{"formula": "Ru₃WCu₂Ti₂", "sg": "P4mm, tetragonal", "case": "with the lattice vectors of Ta₂Ti₂WRu₃", "xc": "r²SCAN", "bulk modulus [GPa]": 86}
{"formula": "Sn₃Ge₆Si₅", "sg": "R3m, rhombohedral", "xc": "PET-MAD-S 1.6 (machine-learned potential)", "bulk modulus [GPa]": 64}
{"formula": "GaFeTi₂", "sg": "F-43m, cubic", "case": "with the lattice vectors of Mn₂FeGa", "xc": "PET-OMat-S (machine-learned potential)", "bulk modulus [GPa]": 283}
{"formula": "chalcopyrite cadmium germanium phosphide", "sg": "I-42d, tetragonal", "xc": "MACE-MPA-0 (machine-learned potential)", "bulk modulus [GPa]": 66}
{"formula": "AgSr₂LiP₂", "sg": "P-6m2, hexagonal", "case": "with the lattice vectors of LiBa₂AgP₂", "xc": "AM05", "bulk modulus [GPa]": 32}
{"formula": "Ga₂AgCuS₃Te", "sg": "Cm, monoclinic", "xc": "MACE-MPA-0+D3(BJ) (machine-learned potential)", "bulk modulus [GPa]": 63}
{"formula": "Ga₂Cu₂Sr", "sg": "P4/nmm, tetragonal", "xc": "GGA-PBEsol", "bulk modulus [GPa]": 73}
{"formula": "InGaN2", "sg": "P3m1", "xc": "PET-OMAD-S (machine-learned potential)", "bulk modulus [GPa]": 149}